Simulation summary

With HSE06, we obtain for CdHg3Tl4Cl4 (I-42m) a density of states N(E) averaged over approximately E_F ± 0.4 eV of 0.077 states/eV per atom and a HgTlCl–CdTlCl mixing energy (P4/nmm endmembers as reference) of 0.471 meV atom⁻¹.
With GAM, we obtain for Ru₂CaSrP₂ (Imma) a density of states N(E) averaged over approximately E_F ± 0.4 eV of 0.527 states/eV per atom.
With HSE06, we obtain for VW₃Si₂C₆ (P3m1) (at 5 GPa) a density of states N(E) averaged over approximately E_F ± 0.4 eV of 0.346 states/eV per atom.
With r2SCAN, we obtain for AgSrIBr₅ (P1) a density of states N(E) averaged over approximately E_F ± 0.4 eV of 0.315 states/eV per atom.